At the GGA-PBEsol level, GaAl5N5Sb (space group R3, rhombohedral) (remark: doubtful) shows a static dielectric constant of 14.4.
At the PET-OMAD-S (machine-learned potential) level, TiSiC2 (space group R3m, rhombohedral) shows an elastic stiffness coefficient c44 of 35.55 GPa, a Poisson's ratio ν_H in the Hill approximation of 0.329, a longitudinal sound velocity v_l (polycrystalline) of 8.739 km/s, an isotropic aggregate V_S of 4.417 km/s and a Θ_D (elastic) of 650.5 K.
According to r²SCAN, Ba2PtSi (space group R3m) has an average volume per atom of 37.3 Å³ per atom.
According to HSE, rhombohedral BiAlO3 (space group R3c) (+0.8% biaxial strain in the (11-20) plane) has a calculated lowest direct bandgap of 4.162 eV.
At the r²SCAN+D3(BJ) level, RhAl3S6 (space group R-3, rhombohedral) shows a one-third of the trace of the high-frequency dielectric tensor of 9.605 and an orientationally averaged refractive index in the long-wavelength limit of 3.099.
According to DFT-LDA, BaMg3O4 (space group Pm-3m) has a ΔE_f of -2.43 eV atom⁻¹.
At the HSE level, Sc3RhZn2 (space group P4/mmm, tetragonal) shows an electronic DOS in a window of about ±0.2 eV centered on the Fermi energy of 0.518 states/eV per atom.
At the HSE level, FeTaO4 (space group I-4m2, tetragonal) (-2.4% (001) biaxial strain) shows an a-axis lattice constant of 5.318 Å, a b lattice parameter of 5.318 Å, a c lattice constant of 10.32 Å, a density of 6.845 g/cc, a mean NN distance of 1.947 Å and a shortest Ta–neighbor distance in the first coordination shell of 1.929 Å.
According to HSE12, ZrNbSe2Te2 (space group P2/m) has a calculated band-gap energy of 0.00 eV.
At the r²SCAN level, Cs2CaS2 (space group Ibam, orthorhombic) shows a maximum zone-centre vibrational frequency of the computational cell of 309.2 cm^-1.
According to mBJ, MgHgO2 (space group R-3m, rhombohedral) (-1.2% [0001] uniaxial strain) has a calculated band-gap energy of 3.28 eV.
At the GGA-PBEsol level, Pb3CdSTe3 (space group R3m, rhombohedral) shows a CBM effective mass of 0.15 m₀.